DFT results

MgCuAs (space group P3m1) / PBEsol / mean density of states in a window of roughly ±0.2 eV centred on E_F: 0.113 states/eV per atom / Hill-averaged shear modulus G_H: 21.63 GPa / polycrystalline Young's modulus (Hill): 58.18 GPa / stiffness matrix element C11: 144.2 GPa / stiffness matrix element C12: 63.98 GPa / stiffness matrix element C13: 20.74 GPa
YOs2Si2 (100) surface (space group I4/mmm), 8.2 Å thick / vdW-DF3-opt1 / mean density of states in a window of roughly ±0.2 eV centred on E_F: 0.843 states/eV per atom
W2SeTe3 (space group Pm), sheet, 4 layers / LDA / mean density of states in a window of roughly ±0.2 eV centred on E_F: 0.213 states/eV per atom
IrPtGe2 (010) surface (space group P21/m), 3.7 Å thick / PBEsol / mean density of states in a window of roughly ±0.2 eV centred on E_F: 0.691 states/eV per atom